Compound	Symmetry	System	Functional	Remark	Electron effective mass [electron masses]
WSSe	P-3m1	+1% uniaxial strain along [11-20]	LDA	doubtful	0.50
Ge5N8Si	#82	(001)-plane biaxial strain: +1.5%, cell clamped out of plane	LAK	-	0.25
Hf3S5Se	-	freestanding sheet	r²SCAN	-	0.45
sodium bismuth titanate (NaBiTi2O6)	#12	+1% (100) biaxial strain	r²SCAN	-	1.65
S3Se3Sn2Ti	#156	-	PBE+D3(BJ)	doubtful: the gap is so narrow that the bands may be inverted	0.72
BaHf2O6Sr	#225	-	GGA-PBE	-	0.47
mercuric sulfate (HgSO4)	#216	-	r²SCAN	-	0.45
Cd5MgS5Se	#156	at p = 0.5 GPa	r2SCAN+rVV10	-	0.17
Br3Cl3Cs2Sn2	#99	+0.8% (110) biaxial strain	LDA	-	0.39
rutile magnesium fluoride	#136	-	GGA-PBE	-	0.53
orthorhombic lithium indium diselenide	-	-1% (010) biaxial strain	PBEsol+D3	-	0.21
Al4As3Sb	#8	+1% (010) biaxial strain	GGA-PBEsol	-	0.10
MgZnW2O8	P2	-	r²SCAN	-	1.77
MoS8W3	#44	uniaxial strain ε = +1% along [100]	vdW-DF-cx	doubtful	0.57
Ge3Si13	#8	-0.8% (001) biaxial strain	GGA-PBEsol	-	0.27
MoO6W	#11	uniaxial strain ε = -1% along [001]	GGA-PBE	-	0.51
Ge2O8SiSn	#25	-	r²SCAN	-	0.28
lanthanum arsenate (LaAsO4)	#36	-	GGA-PBE	-	0.65
Mg2GeZn2O5	R3m	on the lattice of Mg2CdZn2O5	PW91	-	0.28
clinopyroxene magnesium metagermanate	-	at p = 4.5 GPa	rev-vdW-DF2	-	0.35
Ca2O8TeW	#82	-1% (100) biaxial strain	GGA-PBEsol	-	1.12
lithium scandate (LiScO2)	#15	lattice fixed to that of LiAuO2	GGA-PBEsol	-	0.65
Mo2SSe7W2	#6	(001)-plane biaxial strain: +4.5%, cell clamped out of plane	PBE+D3(BJ)	-	0.55
paraelectric lithium niobate	#167	-	WC	doubtful	0.56